{"formula": "Mg2Au", "sg": "Pnma", "case": "neutral antisite Mg on the Au sublattice, 24-atom supercell", "xc": "LDA", "average DOS within approximately ±0.4 eV of the Fermi level [states/eV per atom]": 0.343}
{"formula": "Ni6BSn2", "sg": "Fm-3m", "xc": "MGGAC", "average DOS within approximately ±0.4 eV of the Fermi level [states/eV per atom]": 0.550}
{"formula": "Nb2MoCN2", "sg": "P3m1", "case": "neutral vacancy on the Mo sublattice, 24-atom supercell", "xc": "optB88-vdW", "average DOS within approximately ±0.4 eV of the Fermi level [states/eV per atom]": 0.398}
{"formula": "La4SnAsS2", "sg": "P2/m", "case": "P substituting for As, 1 in 4", "xc": "PBEsol", "average DOS within approximately ±0.4 eV of the Fermi level [states/eV per atom]": 0.402}